Simulation summary

crystal	method	remark	log10(k′/s⁻¹), with k′ the pseudo-first-order rate constant at 100 Pa co-reactant and 200 °C	log10(k′/s⁻¹), with k′ the pseudo-first-order rate constant at 100 Pa co-reactant and 300 °C	log10(k′/s⁻¹), with k′ the pseudo-first-order rate constant at 100 Pa co-reactant and 400 °C
gas-phase reaction SnCl4 + NH3 → SnCl3(NH2) + HCl	transition-state theory on ωB97M-V//PBE0-D3(BJ)	not checked against measurements; the saddle lies below the separated products; the barrier from the reactants' complex may be much higher	-3.8	-2.6	-1.7